DFT results

Compound	Symmetry	Method	Result
cubic SnPb₇Te₈	No. 225	derived from perturbation theory for the dielectric response (r2SCAN)	largest principal refractive index 5.05; average Born effective charge of Sn 6.38 e
rhombohedral InSbTe₃	No. 160	derived from perturbation theory for the dielectric response (r2SCAN)	largest principal refractive index 5.10; average Born effective charge of Sb 5.29 e